DFT results

Crystal  Space group  System  Functional  Remark  Result
dimerized Si₀.₅Ge₀.₅(100) (2×1) with one Cl adsorbed on every dimer atom  -  recoil ejection of Cl from the surface, single trajectory, topmost Cl bonded to 1 surface Ge atom and given 4.012 eV of kinetic energy along the outward normal, 1.22 nm² supercell, T = 0 K  r²SCAN molecular dynamics  -  local magnetic moment in the atomic spheres of the Cl at 13.2 fs 0.00 μB; local magnetic moment in the atomic spheres of the Cl at 25.19 fs 0.00 μB; local magnetic moment in the atomic spheres of the Cl at 43.29 fs 0.00 μB; local magnetic moment in the atomic spheres of the Cl at 66.33 fs 0.45 μB; local magnetic moment in the atomic spheres of the Cl at 94.15 fs 0.52 μB
InGaZnO₄ quenched into the amorphous state at 270 K ps⁻¹  -  O atom (bonded to 3 In and 1 Zn; 3.49 Å from the defect) at an O vacancy (charge 0; the missing O was bonded to 2 In and 2 Zn; nearest metals Zn at 1.5 Å, Zn at 1.9 Å, In at 1.9 Å, In at 2.4 Å and Ga at 3.5 Å)  LAK on r²SCAN geometries  such values missed their lab check; a learned potential made the glass  nuclear quadrupole coupling constant C_Q of ¹⁷O 2.99 MHz
vacancy-compensated N-doped tetragonal HfO₂ (P42/nmc), with N on 3.12% of anion sites and vacancies on 1.56% of O sites  -  epitaxially matched to polar-phase (111) at 0% in-plane biaxial strain, oriented to minimize its own energy, Hf₃₂O₆₁N₂ cell  r²SCAN+rVV10  not checked against measurements; the tetragonal cell is distorted, and is tetragonal only on average  shortest axis of the pseudocubic unit cell 5.071 angstrom; length of the middle pseudocubic axis 5.087 angstrom; longest pseudocubic lattice constant 5.151 angstrom
reaction Ni(EtCp)* + O* → Ni(cyclo[C(CHCH3)CHCHCHCH])* + OH* on Ni(111)  -  -  rev-vdW-DF2  the barrier may be too low, as DFT didn't follow the whole path  C-H bond length in the transition state (breaking bond) 1.45 angstrom; transition-state H–O distance for the bond being formed 1.15 angstrom; TS imaginary mode frequency with a frozen slab (absolute value) 1067 cm⁻¹; transition-state net Bader charge of the adsorbate -0.48 e; E_ZPE(TS) − E_ZPE(IS) -0.16 eV
cyclo[CH2CH2CH2CH2CH] adsorbed on Hf/N-terminated HfN(100)  -  -  optB88-vdW//rev-vdW-DF2  the same calculation in rev-vdW-DF2 missed its lab check; the program warned about an electronic state  formation energy referenced to gas-phase CH₄ and H₂ 2.99 eV
an extra Ni atom in amorphous Al2O3  -  charge +2, Fermi level at mid-gap, mean over cells' lowest sites  r²SCAN+rVV10 on r²SCAN geometries  not checked against measurements; a learned potential made the glass; the glass settled further in some cells  solution energy relative to bulk Ni 1.61 eV; solution energy relative to an isolated Ni atom -3.24 eV
tungsten  Im3̄m  under [111] uniaxial tensile stress  r2SCAN  -  volume change at 30% tensile strain 12.4 %
F-covered amorphous Al₂O₃ (7.2 F atoms/nm²)  -  reaction Al(PMe3)* + PMe3(g) → Al(PMe3)2* at a top Al atom (originally bonded to 2 O and 2 F), A = 1.11 nm² per surface cell  RPBE//r²SCAN+rVV10  not checked against measurements; a state may be metastable; crowded by its periodic images; one patch of a glass that a learned potential made; the surface is metastable, as it has a lower form  reaction energy of ligand uptake 0.74 eV